DFT results

MACE-MPA-0 (machine-learned potential) predicts that hexagonal Fe2Si (diiron silicide) [P63/mmc] (pressure: 1.5 GPa) has a volume of 11.1 A^3/atom.